Computed values

SiH<sub>3</sub>CH<sub>3</sub>* → SiH<sub>2</sub>CH<sub>3</sub>* + H* on the Si-terminated tetragonal MoSi<sub>2</sub>(112) surface with 4.0 N(CH<sub>3</sub>)<sub>2</sub>/nm² preadsorbed (cell cross-section 1.24 nm^2) was studied in RPBE//rev-vdW-DF2 (remark: not checked against measurements), where its reaction energy with each species adsorbed separately equals 0.30 eV.
Mo-site-doped 2H-MoS<sub>2</sub> (P63/mmc) with an atomic ratio Os/(Mo + Os) of 4.17% (7.7×10²⁰ cm⁻³) (bulk van der Waals crystal, ordered neutral dopants, lattice fixed at undoped-host r2SCAN+rVV10 values, mm2 (C2v) site, without spin-orbit coupling) was studied in HSE06 on r²SCAN+rVV10 geometries (remark: not checked against measurements; one dopant per cell can't show mixed charge states), where its number of delocalized host-band carriers per dopant atom equals 0.00.
Ge(100)-(2×1) with one OH and one H on each dimer (OH all on the same side of the row) and adsorbed SiHCl<sub>3</sub> (not dissociated, surface concentration 0.78E14 cm-2) was studied in r²SCAN+rVV10 (remark: at best metastable, as a reacted form is lower in r2SCAN+rVV10), where its d<sub>min</sub>(Si_ads-O_surf) equals 1.94 Å, its shortest H-bond distance r(H···Cl), surface O-H donor equals 2.58 Å, its maximum adsorption-induced Si–Cl bond length change equals 0.100 Å and its maximum adsorption-induced Si–H bond length change equals 0.005 Å.
Within PBEsol on r²SCAN geometries, Zr in solid solution in MoP in P-6m2 (rich limits from the elemental reference phases or the onset of spontaneous vacancy formation, neglecting secondary compound phases) (remark: the same calculation in r2SCAN missed its lab check; this route is in doubt) is found to have an equilibrium activation energy Q for diffusion via Mo vacancies in the Mo-rich limit, measured from its lowest-energy site of 6.52 eV and an activation energy for Mo-vacancy-mediated diffusion at equilibrium under P-rich conditions, referenced to the most stable site of 5.00 eV.
The removal of one surface atom as TiCl4(g) on restructured form of adsorbate-free C54-TiSi<sub>2</sub>(001) after adsorbing 7.7 Cl per nm² (1.57 nm^2 surface supercell) was studied in r²SCAN+rVV10 (remark: not checked against measurements; a rebuilt layer, which a real surface needn't reach; an upper bound), where its minimum removal energy over the sites sampled, any ligands coming from the surface equals 1.62 eV.
Within LDA, polar orthorhombic (Pca21) ZrO2 with V on 3.12% of the cation sites and N on 1.56% of the anion sites (stress-free, one quasi-random Zr31VO63N cell) (remark: not checked against measurements) is found to have a bulk modulus (Voigt–Reuss–Hill average) of 183 GPa and a shear modulus (Voigt–Reuss–Hill average) of 100 GPa.
Within LC-ωPBE-D3(BJ)/SMD//B3LYP-D4, H<sub>3</sub>PO<sub>4</sub>-aided water attack on the Si–H bond of Si(OSiH<sub>3</sub>)<sub>2</sub>(SiH<sub>3</sub>)–H in aqueous solution, modelling the native oxide of silicon (3 extra explicit H2O, [etchant] = 1 M, associative alternative to the lowest pathway found) (remark: this method missed its lab check) is found to have a free energy of activation ΔG<sub>act</sub> (25 °C, max. rise from reactants or any prior minimum) of 103.6 kJ/mol.
A bismuth-for-calcium substitution (Bi<sub>Ca</sub>) in CaF<sub>2</sub> in Fm-3m was studied in r2SCAN, where its net atomic charge of Bi from Bader analysis, defect charge state +3 equals 2.99 e, its net atomic charge of Bi from Bader analysis, defect charge state +2 equals 2.59 e, its net atomic charge of Bi from Bader analysis, defect charge state +1 equals 2.28 e, its net atomic charge of Bi from Bader analysis, defect charge state -1 equals 0.90 e, its net atomic charge of Bi from Bader analysis, defect charge state -2 equals 0.20 e and its net atomic charge of Bi from Bader analysis, defect charge state -3 equals -0.52 e.
The etch step *AlBr + HBr(g) → *AlBr-Br + H (on 1 O), where Br is shared with Al (HBr splitting its H-Br bond; once the site has reacted with 1 HBr) on bare (1-102)-oriented α-Al<sub>2</sub>O<sub>3</sub> surface (supercell cross-section 1.22 nm²) was studied in RPBE//r²SCAN+rVV10 (remark: not checked against measurements), where its reactant adsorption energy (negative if bound) equals -0.14 eV and its reaction energy from separated reactants to product equals -0.60 eV.
the reaction Ru(CH3)Cp(CO)2* → Ru(CH3)(CO)2* + (Cp)* on Ru(0001) precovered with 7.5 NH per nm² (1.59 nm² cell) was studied in harmonic transition-state theory on r²SCAN+rVV10//rev-vdW-DF2 (remark: the same calculation in rev-vdW-DF2 missed its lab check on clean surfaces' barriers; the layer has a lower arrangement that the search missed; DFT didn't follow the whole path; an earlier saddle may be higher; may be too fast, as any rise to the separated fragments isn't counted), where its log10 k<sub>f</sub>(200 °C) in s⁻¹ equals -5.5, its log10 k<sub>f</sub>(300 °C) in s⁻¹ equals -2.3, its log10 k<sub>f</sub>(400 °C) in s⁻¹ equals 0.0 and its log10(s<sub>r</sub>) at 300 °C, with s<sub>r</sub> the reactive sticking coefficient without blocking by the layer equals 0.0.
An O atom (bonded to 4 Zn; 3.54 Å from the defect) at an O vacancy (charge +2; the missing O was bonded to 1 In and 2 Zn; nearest metals In at 2.2 Å, Zn at 2.7 Å, Zn at 2.8 Å, Zn at 2.8 Å and Zn at 3.0 Å) in amorphous oxide with a metal composition of In:Ga:Zn = 5:1:6 was studied in LAK on r²SCAN geometries (remark: such values missed their lab check; a learned potential made the glass; includes a lasting rearrangement of the glass), where its ¹⁷O quadrupolar coupling constant C_Q equals -1.70 MHz.
Br<sub>i</sub> diffusion in Ni<sub>3</sub>Al in Pm-3m (bromine kicking out lattice Ni, top saddle of the three-dimensional diffusion network, Br next to 5 Ni and 2 Al, host Ni pushed off their sites) was studied in r2SCAN (remark: run without spin, though r2SCAN would give the crystal moments), where its partial charge on bromine from Bader analysis equals -0.52 e and its volume of the Br atom's Bader basin equals 15.0 Å^3.
the aqueous oxidation of the Si-Si bond of SiF3-SiH2BH3⁻ (a cluster model of boron-doped silicon) by H2O2 (3 additional explicit water molecules, 1 M etchant, stepwise oxidation) was studied in ωB97M-V/SMD//B3LYP-D4 (remark: this method missed its lab check), where its gas-phase electronic contribution to the activation free energy at 25 °C equals -16.0 kJ/mol, its solvation part of ΔG<sub>act</sub> (continuum model, T = 25 °C) equals 43.9 kJ/mol, its ZPE correction to the activation free energy at 25 °C equals 4.5 kJ/mol, its ΔH<sub>therm</sub> contribution to ΔG‡(25 °C) equals -4.6 kJ/mol and its entropic contribution (−TΔS‡) to the Gibbs free energy of activation at 25 °C equals 63.4 kJ/mol.
interstitial O near the amorphous-SiO<sub>2</sub>-on-amorphous-InGaZnO<sub>4</sub> interface (model 2) (amorphous InGaZnO<sub>4</sub> layer, 5.2 Å away from interface 2, bonded to 1 oxygen when the charge is +2, and to 1 silicon and 2 zinc when it is -2) was studied in HSE06 (remark: one site in one model; its depth differs with its charge), where its net spin moment, q = -2 equals 0.00 μ_B, its d(O–Si), shortest bond of the O atom, q = -2 equals 1.613 Å and its IAO-based partial atomic charge on O at total charge -2 equals -1.14 e.
Within HISS + one-dimensional multiphonon theory with HSE06 coupling, a vacancy–nitrogen defect pair (V<sub>C</sub>–N<sub>C</sub>) in 4H-SiC (h and k C sites, moment 0 μB for q = +1 and 1 μB for q = 0, metastable structure for q = 0) (remark: from an extrapolated curve; other routes probably dominate; such values missed their lab check badly, and real capture can be far faster) is found to have a σ<sub>n</sub>(T = 300 K) for direct multiphonon capture of an electron at a defect of charge +1 of 4.5e-16 cm².
Cp ligand loss, Al(CH<sub>3</sub>CH(CH<sub>2</sub>)CH<sub>3</sub>)2(C5H5)(ads) → Al(CH<sub>3</sub>CH(CH<sub>2</sub>)CH<sub>3</sub>)2(ads) + C5H5(ads), on the Al-terminated Ni<sub>2</sub>Al<sub>3</sub>(10-11) surface was studied in harmonic transition-state theory on r²SCAN+rVV10//rev-vdW-DF2 (remark: the same calculation in rev-vdW-DF2 missed its lab check on barriers; an adsorbate's ring lies on the surface, and has nearly left its metal), where its log10 k<sub>f</sub>(200 °C) in s⁻¹ equals 8.8, its log10 k<sub>f</sub>(300 °C) in s⁻¹ equals 9.5 and its log10 k<sub>f</sub>(400 °C) in s⁻¹ equals 10.0.